First-principles data

Crystal; Symmetry; Case; Functional; Result
AlN; P63mc; ordered alloy with Sn on 1 of 8 Al sites, wurtzite structure, neutral Al7SnN8 cell of symmetry P3m1, in shear on (10-10) along [-12-10], other stresses relaxed; PBEsol; "shear force per unit deformed area at 1.4% shear strain 0.72 GPa; shear force per unit deformed area at 2.4% shear strain 1.67 GPa; shear force per unit deformed area at 3.5% shear strain 2.65 GPa; shear force per unit deformed area at 7% shear strain 5.92 GPa; shear force per unit deformed area at 10.5% shear strain 8.97 GPa; shear force per unit deformed area at 14% shear strain 11.6 GPa"
GaAs (gallium arsenide); F-43m, no. 216; ordered Mg-for-Ga substitution (1 per 8 Ga sites), neutral Ga7MgAs8 cell of symmetry F-43m, in shear on (111) along [11-2], other stresses relaxed; PBEsol; "shear force per unit deformed area at 1.4% shear strain 0.30 GPa; shear force per unit deformed area at 3.5% shear strain 0.75 GPa; shear force per unit deformed area at 7% shear strain 1.47 GPa; shear force per unit deformed area at 10.5% shear strain 2.14 GPa; shear force per unit deformed area at 14% shear strain 2.73 GPa; shear force per unit deformed area at 17.5% shear strain 3.20 GPa"
Si (silicon); Fd-3m, no. 227; in shear on (111) along [11-2], other stresses relaxed; PBEsol; "shear force per unit deformed area at 21% shear strain 6.36 GPa; shear force per unit deformed area at 24.5% shear strain 6.58 GPa; shear force per unit deformed area at 28% shear strain 6.68 GPa; shear force per unit deformed area at 31.5% shear strain 6.50 GPa"